DFT results

Q: What does DFT (PBEsol) give for a neutral Cu-on-Rh antisite in Rh2Cu (space group P-3m1) (27-atom cell)?
A: The density of states within about 0.4 eV of the Fermi energy is 1.183 states/eV per atom.

Task: estimate the DFT (r2SCAN) result for Fe5Co3B4 (space group Cm).
Answer: density of states within about 0.4 eV of the Fermi energy 0.520 states/eV per atom, near-EF spin polarization -52.32 % and largest local magnetic moment (spin contribution) 2.666 μ_B

Q: What does DFT (PBEsol) give for Ga_Ge in Sc4Ir7Ge6 (space group Im-3m) (1 in 12)?
A: The density of states within about 0.4 eV of the Fermi energy is 0.425 states/eV per atom.

Task: estimate the r2SCAN+D3(BJ)-ATM result for Zn_Ti (6-fold site) in Ti3C2Si (space group P63/mmc) (1 in 24).
Answer: density of states within about 0.4 eV of the Fermi energy 0.280 states/eV per atom